compound, case, method, remark, result
amorphous In-Ga-Zn oxide (In:Ga:Zn = 2:1:1), "In atom (bonded to 5 O at 2.03 to 2.22 Å), defect-free, quenched sample 3", HSE06 on r²SCAN geometries, "such values missed their lab check, which had only other elements; a learned potential made the glass", nuclear quadrupole interaction constant C_Q(¹¹⁵In) 251 MHz
In2O3 in the amorphous state, "In atom (bonded to 6 O at 2.13 to 2.18 Å), defect-free, melt-quenched sample 1", LAK on r²SCAN geometries, "such values missed their lab check, which had only other elements; a learned potential made the glass", nuclear quadrupole interaction constant C_Q(¹¹⁵In) -111 MHz
a-In–Ga–Zn–O with cation ratio In:Ga:Zn = 10:1:1, "In atom (bonded to 4 O; to 5 O without the defect; 3.63 Å from the defect) at an O vacancy holding one H (charge +1; as H on metal; the missing O was bonded to 4 In; nearest metals In at 2.1 Å, In at 2.2 Å, In at 2.3 Å, In at 2.6 Å and In at 3.5 Å)", r2SCAN meta-GGA, "such values missed their lab check, which had only other elements; a learned potential made the glass", nuclear quadrupole interaction constant C_Q(¹¹⁵In) -295 MHz; asymmetry parameter η of the electric field gradient tensor 0.48
amorphous In-Zn oxide (In:Zn = 1:1), "In atom (bonded to 5 O at 2.00 to 2.42 Å), defect-free, quenched sample 3", LAK on r²SCAN geometries, "such values missed their lab check, which had only other elements; a learned potential made the glass", nuclear quadrupole interaction constant C_Q(¹¹⁵In) -295 MHz
a-In–Ga–Zn–O with cation ratio In:Ga:Zn = 4:1:1, "In atom (bonded to 5 O; 2.96 Å from the defect) at an O vacancy holding two H (charge 0; as two H on metals; the missing O was bonded to 2 In, 1 Ga and 1 Zn; nearest metals Ga at 2.0 Å, In at 2.4 Å, Zn at 2.4 Å, In at 2.5 Å and In at 3.2 Å)", r2SCAN meta-GGA, "such values missed their lab check, which had only other elements; a learned potential made the glass", nuclear quadrupole interaction constant C_Q(¹¹⁵In) 65 MHz; asymmetry parameter η of the electric field gradient tensor 0.46
amorphous InGaZnO4 with a low mass density of 5.24 g cm⁻³, "In atom (bonded to 5 O at 2.01 to 2.28 Å), defect-free, melt-quenched sample 4", r²SCAN with semicore states, "such values missed their lab check, which had only other elements; a learned potential made the glass; the sign means little, as η is near 1", nuclear quadrupole interaction constant C_Q(¹¹⁵In) -254 MHz
a-In–Ga–Zn–O with cation ratio In:Ga:Zn = 1:1:4, "In atom (bonded to 4 O and 1 H; to 5 O without the defect; 2.20 Å from the defect) at an O vacancy holding one H (charge +1; as H on metal; the missing O was bonded to 1 In and 3 Zn; nearest metals Zn at 1.7 Å, Zn at 1.9 Å, In at 2.2 Å, Zn at 2.5 Å and Ga at 3.6 Å)", r2SCAN meta-GGA, "such values missed their lab check, which had only other elements; a learned potential made the glass", nuclear quadrupole interaction constant C_Q(¹¹⁵In) -241 MHz; asymmetry parameter η of the electric field gradient tensor 0.75
a-In–Ga–Zn–O with cation ratio In:Ga:Zn = 1:1:2, "In atom (bonded to 5 O; 3.91 Å from the defect) at interstitial H (charge -1; as H on metal; nearest metals Zn at 1.6 Å, Zn at 1.9 Å, Zn at 2.6 Å, Ga at 2.8 Å and Zn at 3.2 Å)", LAK on r²SCAN geometries, "such values missed their lab check, which had only other elements; a learned potential made the glass; usually not the lowest form at this charge", nuclear quadrupole interaction constant C_Q(¹¹⁵In) -115 MHz
a-InZnO (In:Zn = 2:1), "In atom (bonded to 6 O at 2.10 to 2.30 Å), defect-free, melt-quenched sample 1", r2SCAN meta-GGA, "such values missed their lab check, which had only other elements; a learned potential made the glass", nuclear quadrupole interaction constant C_Q(¹¹⁵In) -182 MHz; asymmetry parameter η of the electric field gradient tensor 0.59
a-In–Ga–Zn–O with cation ratio In:Ga:Zn = 2:2:1, "In atom (bonded to 6 O at 2.10 to 2.33 Å), defect-free, melt-quenched sample 3", r²SCAN with semicore states, "such values missed their lab check, which had only other elements; a learned potential made the glass", nuclear quadrupole interaction constant C_Q(¹¹⁵In) -160 MHz
amorphous In-Zn oxide (In:Zn = 5:1), "In atom (bonded to 6 O; to 5 O without the defect; 3.64 Å from the defect) at an O vacancy (charge +2; the missing O was bonded to 3 In and 1 Zn; nearest metals Zn at 2.5 Å, In at 2.6 Å, In at 2.7 Å, In at 2.7 Å and In at 3.0 Å)", HSE06 on r²SCAN geometries, "such values missed their lab check, which had only other elements; a learned potential made the glass", nuclear quadrupole interaction constant C_Q(¹¹⁵In) 150 MHz
amorphous In-Ga-Zn oxide (In:Ga:Zn = 5:1:3), "In atom (bonded to 5 O and 1 H; to 5 O without the defect; 2.27 Å from the defect) at interstitial H (charge -1; as H on metal; nearest metals In at 1.8 Å, Zn at 1.9 Å, In at 2.3 Å, Ga at 2.5 Å and Zn at 3.4 Å)", LAK on r²SCAN geometries, "such values missed their lab check, which had only other elements; a learned potential made the glass; usually not the lowest form at this charge", nuclear quadrupole interaction constant C_Q(¹¹⁵In) -126 MHz
a-In–Ga–Zn–O with cation ratio In:Ga:Zn = 1:3:2, "In atom (bonded to 5 O; 2.60 Å from the defect) at interstitial H (charge -1; as a hydroxyl; nearest metals Ga at 2.4 Å, Ga at 2.4 Å, In at 2.6 Å, In at 2.6 Å and Ga at 3.0 Å)", LAK on r²SCAN geometries, "such values missed their lab check, which had only other elements; a learned potential made the glass; it may ionize in a larger cell; metals trap two of the electrons, and in HSE06 such forms are almost never as stable as charge +1", nuclear quadrupole interaction constant C_Q(¹¹⁵In) 163 MHz
a-InGaO (In:Ga = 3:1), "In atom (bonded to 5 O at 2.14 to 2.18 Å), defect-free, melt-quenched sample 1", HSE06 on r²SCAN geometries, "such values missed their lab check, which had only other elements; a learned potential made the glass", nuclear quadrupole interaction constant C_Q(¹¹⁵In) 240 MHz
a-In–Ga–Zn–O with cation ratio In:Ga:Zn = 3:1:2, "In atom (bonded to 5 O; to 6 O without the defect; 3.63 Å from the defect) at interstitial H (charge -1; as a hydroxyl; nearest metals Zn at 2.2 Å, In at 2.4 Å, In at 2.6 Å, In at 2.7 Å and Ga at 3.0 Å)", r2SCAN meta-GGA, "such values missed their lab check, which had only other elements; a learned potential made the glass; metals trap two of the electrons, and in HSE06 such forms are almost never as stable as charge +1", nuclear quadrupole interaction constant C_Q(¹¹⁵In) -191 MHz; asymmetry parameter η of the electric field gradient tensor 0.71
a-In–Ga–Zn–O with cation ratio In:Ga:Zn = 3:2:1, "In atom (with a share of the trapped electrons; neighbours O at 2.13, 2.20, 2.22, 2.28 and 2.59 Å; nearest metal In at 2.87 Å; 2.07 Å from the defect) at an O vacancy (charge 0; the missing O was bonded to 2 In and 2 Ga; nearest metals In at 2.1 Å, In at 2.1 Å, Ga at 2.1 Å, Ga at 2.4 Å and In at 3.5 Å)", LAK on r²SCAN geometries, "such values missed their lab check, which had only other elements; a learned potential made the glass", nuclear quadrupole interaction constant C_Q(¹¹⁵In) -249 MHz; asymmetry parameter η of the electric field gradient tensor 0.67